Calculated properties

compound & case & theory & remark & result \\
\hline
the reaction Ru(dmpd)2* → Ru(dmpd)* + dmpd* on Ru(10-11) & dmpd: 2,4-dimethylpentadienyl & harmonic transition-state theory on RPBE//rev-vdW-DF2 & the path may rise further; only an estimate, as no saddle converged; the reactant is unbound in this method, so this means little & log10 of the forward rate coefficient in s⁻¹ at 200 °C 9.6; log10 of the forward rate coefficient in s⁻¹ at 300 °C 10.1; log10 of the forward rate coefficient in s⁻¹ at 400 °C 10.5 \\
CH3CO(ads) → CH3(ads) + CO(ads) on Rh(100) & - & harmonic transition-state theory on optB88-vdW//rev-vdW-DF2 & the same calculation in rev-vdW-DF2 missed its lab check on barriers & log10 of the forward rate coefficient in s⁻¹ at 200 °C 2.2; log10 of the forward rate coefficient in s⁻¹ at 300 °C 4.2; log10 of the forward rate coefficient in s⁻¹ at 400 °C 5.6; log10(k_rev/s⁻¹) at 300 °C, per site at unit coverages 0.6 \\
CH2CF2* → CHCF2* + H* on Ir(100) & - & harmonic transition-state theory on RPBE//rev-vdW-DF2 & - & log10 of the forward rate coefficient in s⁻¹ at 200 °C 8.3; log10 of the forward rate coefficient in s⁻¹ at 300 °C 9.1; log10 of the forward rate coefficient in s⁻¹ at 400 °C 9.6; log10(k_rev/s⁻¹) at 300 °C, per site at unit coverages 7.7; log10 of the reactive uptake coefficient per gas-surface collision at T = 300 °C -1.5 \\